First-principles data

compound  system  functional  ¹³C hyperfine A-tensor eigenvalue closest to zero [MHz]  ¹³C hyperfine tensor eigenvalue with the second-largest absolute value [MHz]  principal ¹³C hyperfine coupling constant of largest magnitude [MHz]  core spin-polarisation contribution to the ¹³C Fermi contact term [MHz]
4H-silicon carbide  complex of interstitial carbon and arsenic incorporated on the silicon sublattice (C_{i}–As_{Si}), 4H polytype, charge 0, spin 1/2, on the hexagonal site of Si, about Cs symmetry, nucleus: C with 3 Si at 1.87 to 1.90 Å and 1 As at 1.90 Å, 3.0 Å from the atom with the most spin, mean of 2 alike  HSE  22.3  22.4  31.1  -2.39